Relaxed structures from a DFT study of Si3N4 (P31c); α-Si3N4-type structure, in shear on (11-20) along [0001]

They can include metastable forms, forms that only their symmetry keeps from distorting, and reference structures, such as a clean host or a free molecule. Many lattices were held, and may come from another functional.

The crystal (Si3N4), relaxed in RPBE with its shear strain held at 31.5% and its other strains free:
{"group": "Cc", "cell": {"a": 8.336, "b": 13.638, "c": 5.477, "beta": 107.24}, "sites": [["N", "4a", 0.0003, 0.3365, 0.3708], ["N", "4a", 0.0087, 0.0076, 0.2144], ["N", "4a", 0.1417, 0.4752, 0.0629], ["N", "4a", 0.1453, 0.1971, 0.0468], ["N", "4a", 0.2004, 0.1639, 0.5292], ["N", "4a", 0.3226, 0.3479, 0.3481], ["N", "4a", 0.3338, 0.0146, 0.1983], ["N", "4a", 0.3427, 0.3352, 0.8506], ["Si", "4a", 0.0355, 0.4589, 0.2986], ["Si", "4a", 0.1663, 0.2649, 0.3239], ["Si", "4a", 0.2185, 0.0401, 0.4144], ["Si", "4a", 0.2895, 0.2084, 0.8541], ["Si", "4a", 0.3371, 0.4184, 0.0958], ["Si", "4a", 0.4577, 0.3704, 0.635]]}

The crystal (Si3N4), relaxed in RPBE with its shear strain held at 29.75% and its other strains free:
{"group": "Cc", "cell": {"a": 8.232, "b": 13.817, "c": 5.44, "beta": 106.47}, "sites": [["N", "4a", 0.0005, 0.0017, 0.0896], ["N", "4a", 0.0101, 0.3308, 0.3846], ["N", "4a", 0.1436, 0.4787, 0.1026], ["N", "4a", 0.1546, 0.1917, 0.0486], ["N", "4a", 0.2029, 0.1659, 0.5448], ["N", "4a", 0.3222, 0.0032, 0.8138], ["N", "4a", 0.3311, 0.3369, 0.2965], ["N", "4a", 0.3438, 0.339, 0.8016], ["Si", "4a", 0.0308, 0.4541, 0.3455], ["Si", "4a", 0.1747, 0.2598, 0.3258], ["Si", "4a", 0.1991, 0.0384, 0.5162], ["Si", "4a", 0.2984, 0.2131, 0.8512], ["Si", "4a", 0.3223, 0.4174, 0.0476], ["Si", "4a", 0.4659, 0.3724, 0.5744]]}

The crystal (Si3N4), relaxed in RPBE with its shear strain held at 28% and its other strains free:
{"group": "Cc", "cell": {"a": 8.18, "b": 13.835, "c": 5.466, "beta": 105.58}, "sites": [["N", "4a", 0.0111, 0.3308, 0.3886], ["N", "4a", 0.1419, 0.4779, 0.1], ["N", "4a", 0.1553, 0.1915, 0.052], ["N", "4a", 0.205, 0.1668, 0.5494], ["N", "4a", 0.3199, 0.0044, 0.8203], ["N", "4a", 0.3322, 0.3364, 0.2936], ["N", "4a", 0.3445, 0.3391, 0.7988], ["N", "4a", 0.4969, 0.499, 0.5726], ["Si", "4a", 0.0307, 0.454, 0.3481], ["Si", "4a", 0.1753, 0.2591, 0.3277], ["Si", "4a", 0.2002, 0.0399, 0.5262], ["Si", "4a", 0.2993, 0.2137, 0.852], ["Si", "4a", 0.3226, 0.4169, 0.0451], ["Si", "4a", 0.4652, 0.3731, 0.5685]]}
